Calculated properties

cubic double perovskite Sr2NiMoO6 by r²SCAN+U => electric field gradient Vzz at Sr 0.00 ×10²¹ V/m², electric field gradient Vzz at Ni 0.01 ×10²¹ V/m², EFG asymmetry parameter η at the Ni site 0.00, abs(CQ) for Ni 0.039 MHz, Ni NQR frequency ν_NQR (highest line) 0.020 MHz, electric field gradient Vzz at Mo -0.099 ×10²¹ V/m²